one-shot HSE06 on r2SCAN+rVV10 orbitals and geometries run on unsupported 5-cation-layer ZrO2 (-111) slab cleaved from the monoclinic P21/c phase, each surface carrying 4 added H2O per 44 Å² (remark: not checked against measurements; some molecules are loosely bound and turn easily; sensitive to the arrangement of H; the k-mesh can miss a band edge) finished: electron affinity E_vac − E_C (bulk E_C, avg. of both faces) = 0.98 eV
ωB97M-V//PBE0-D3(BJ) run on gas-phase reaction Al(iPr)3 → AlH(iPr)2 + propene (remark: this method missed its lab check) finished: ΔH^‡(298 K), single step = 115.8 kJ/mol, activation Gibbs energy ΔG‡ at 298 K and 1 bar for a single step = 123 kJ/mol, activation Gibbs energy ΔG‡ at 500 K and 1 bar for a single step = 126 kJ/mol, activation Gibbs energy ΔG‡ at 700 K and 1 bar for a single step = 129 kJ/mol
binary-encounter-Bethe (BEB) theory on Hartree-Fock orbitals with an ωB97M-V threshold run on gaseous C7F8, name: octafluorotoluene (remark: not checked against measurements) finished: k_iz (Maxwellian, T_e = 2 eV) = 1.4e-16 m³/s, k_iz (Maxwellian, T_e = 3 eV) = 1.2e-15 m³/s, k_iz (Maxwellian, T_e = 5 eV) = 9.7e-15 m³/s, k_iz (Maxwellian, T_e = 10 eV) = 6.7e-14 m³/s
r2SCAN with semicore states run on amorphous indium-gallium oxide (3:1 In:Ga), O atom (bonded to 2 In and 1 Ga at 1.93 to 2.10 Å), quenched structure 2, no defects (remark: such values missed their lab check; a learned potential made the glass) finished: ¹⁷O quadrupolar coupling constant C_Q = 2.80 MHz
HSE06 (relaxed in HSE06) run on O interstitial in an amorphous Ga-Zn mixed oxide (Ga:Zn = 2:1 by moles of metal), at a site where it rests at charge 0 as a peroxide ion, with O bonded to Ga at 1.92 Å, Zn at 1.96 Å, and O bonded to Ga at 1.87 Å, Fermi level at the conduction band minimum, against ½O2 (remark: a learned potential made the glass; not checked against measurements, and a related check on crystals missed; one site in one model) finished: energy required to form the defect in charge state 0 = 1.26 eV, energy required to form the defect in charge state -2 = -2.46 eV
CCSD(T)//ωB97X-D3(BJ) run on CI3⁺ formation from gas-phase CFI3 (e⁻ + CFI3 → CI3⁺ + F + 2e⁻) finished: thermochemical onset at 0 K = 11.62 eV
r2SCAN ΔSCF run on amorphous In-Ga-Zn oxide (In:Ga:Zn = 3:1:2), Zn atom (neighbours O at 1.85, 1.87 and 1.99 Å; nearest metal Zn at 3.10 Å; 1.89 Å from the defect) at an O vacancy (charge +2; the missing O was bonded to 3 In and 1 Zn; nearest metals Zn at 1.9 Å, In at 2.3 Å, In at 2.4 Å, In at 2.6 Å and In at 3.4 Å) (remark: not checked against measurements; a learned potential made the glass; includes a lasting rearrangement of the glass; without the cell's charged background, about 0.2 eV higher per unit of positive charge) finished: Zn 2p core-level binding energy shift relative to the Zn average in the defect-free film = 0.64 eV
PBEsol (partly with r2SCAN force constants) + T-matrix and Boltzmann transport run on wurtzite gallium nitride (P63mc, No. 186), substitutional gold on the gallium site (Au(Ga)), 1 × 10^20 defects per cm^3, each with charge +1 and 3 unpaired electrons, no scattering by free carriers, mean over crystal directions (remark: the same calculation in r2SCAN missed its lab check on dopants that give free carriers; the defect's scattering is probably a little low; leaves out scattering by the defect's spin or reorientation; from a small supercell, whose images affect the defect strongly) finished: κ_L at 200 K = 113 W/(m·K), κ_L at 400 K = 70.0 W/(m·K), κ_L at 600 K = 52.4 W/(m·K)